DFT results

ordered Hf0.5Ti0.5S2 (P2/m) | r2SCAN+rVV10 | high-frequency edge of the phonon DOS: 371 cm⁻¹ | highest zone-centre LO frequency: 364 cm⁻¹ | mean phonon frequency: 222 cm⁻¹ | Θ_D from the first moment of the phonon DOS: 426 K | largest gap in the vibrational density of states (VDOS): 0 cm⁻¹ | E_ZPE: 41.3 meV/atom
MnHfSe4 (P2/m), at T = 600 K | r2SCAN+rVV10 | median mean free path of heat-carrying phonons: 26 nm | median group velocity of heat-carrying phonons: 2.1 km s⁻¹ | median heat-carrier lifetime: 11 ps
CaAu2O4 (I4_1/a) | r2SCAN + SOC | 900 K conductivity-to-relaxation-time ratio (undoped): 6.5e-05 ×10¹⁸ per Ω m s
Y2MnCrO6 (P2_1/c) | r2SCAN+U | mean Y on-site force constant: 217 N/m | mean Mn on-site force constant: 346 N/m | mean Cr on-site force constant: 353 N/m | mean O on-site force constant: 190 N/m
CaSc2S4 (Pnma) | DFT-r2SCAN | static relative permittivity: 19.1
LaAgMgTe3 (P2_1/m) | DFT-HSE06 | ε_∞: 9.17 | index of refraction: 3.03 | linear birefringence: 0.149 | R (below E_g): 0.254 | electronic polarizability α_e: 30.1 Å³ per formula unit
In2Se5 (Cc), hole carriers | HSE06 + SOC | maximum power factor per unit relaxation time (PF/τ) at room temperature: 8.2 ×10¹⁰ W/(m K² s) | maximum power factor per unit relaxation time (PF/τ) at 600 K: 15 ×10¹⁰ W/(m K² s) | maximum power factor per unit relaxation time (PF/τ) at 900 K: 18 ×10¹⁰ W/(m K² s)
calcium dicarbide-III (C2/m) | DFT-r2SCAN | rms atomic displacement of calcium per Cartesian direction at 0 K: 0.052 Å | rms atomic displacement of carbon per Cartesian direction at 0 K: 0.073 Å
CuZn2AlS4 (I-42m) | DFT-r2SCAN | ordinary refractive index: 2.396 | refractive index n_c (E ∥ c): 2.386
titanium monoboride (Pnma) | DFT-r2SCAN | SC transition temperature (mu star = 0.10): 0.16 K | SC transition temperature (mu star = 0.16): 0.00 K
BiInSe3 (Cmc21), holes | HSE06 + SOC | maximum power factor per unit relaxation time (PF/τ) at room temperature: 15 ×10¹⁰ W/(m K² s) | maximum power factor per unit relaxation time (PF/τ) at 600 K: 33 ×10¹⁰ W/(m K² s) | maximum power factor per unit relaxation time (PF/τ) at 900 K: 44 ×10¹⁰ W/(m K² s)
Pb4TiO6 (Cc), electrons | r2SCAN + SOC | S (900 K, doping 1e+18 cm⁻³): -682 μV/K | S (900 K, doping 1e+19 cm⁻³): -484 μV/K | S (900 K, doping 1e+20 cm⁻³): -287 μV/K | S (900 K, doping 1e+21 cm⁻³): -96 μV/K
Sc2TeSe2 (Immm), mobile electrons | HSE06 + SOC | S (900 K, doping 1e+18 cm⁻³): -682 μV/K | S (900 K, doping 1e+19 cm⁻³): -489 μV/K | S (900 K, doping 1e+20 cm⁻³): -294 μV/K | S (900 K, doping 1e+21 cm⁻³): -122 μV/K
Li2C6H4O8S2·2H2O (P-1), mobile electrons | r2SCAN + SOC (remark: The electrons are so heavy that they may hop rather than move in bands, which the calculation assumes) | S (600 K, doping 1e+18 cm⁻³): -742 μV/K | S (600 K, doping 1e+19 cm⁻³): -543 μV/K | S (600 K, doping 1e+20 cm⁻³): -344 μV/K | S (600 K, doping 1e+21 cm⁻³): -140 μV/K
Ba2Co(SeO3)2Cl2 (Pnnm) | r2SCAN+U | rms atomic displacement of barium per Cartesian direction at 298 K: 0.103 Å | rms atomic displacement of cobalt per Cartesian direction at 298 K: 0.095 Å | rms atomic displacement of selenium per Cartesian direction at 298 K: 0.093 Å | rms atomic displacement of chlorine per Cartesian direction at 298 K: 0.124 Å | rms atomic displacement of oxygen per Cartesian direction at 298 K: 0.117 Å
dilead trioxide (Cmcm) | r2SCAN and r2SCAN+rVV10 | maximum polar-mode LO frequency ω_LO: 560 cm⁻¹